Computed values

compound, case, theory, remark, "change in forward barrier height due to zero-point energy, for hydrogen [eV]", "zero-point energy correction to the forward activation energy, with deuterium [eV]", "zero-point shift of the backward barrier, protium [eV]", zero-point energy correction to the reverse barrier for deuterium [eV], "change in reaction energy due to zero-point energy, for hydrogen [eV]", ZPE correction to the reaction energy (D) [eV]
a regular Si-O bond near the interface of HfO2/SiO2 on Si0.75Ge0.25(001) strained to Si, "0.5 Å into the amorphous SiO2 from interface 1, the upper (001) face of Si0.75Ge0.25 against SiO2, total charge 0, reaction: Si-O + H2 → Si-H + H-O", r2SCAN, one path at one site in one model; may include a change elsewhere in the stack; the reactants have a lower arrangement; only H's modes are counted; not checked against measurements, 0.031, 0.022, -0.144, -0.102, 0.175, 0.124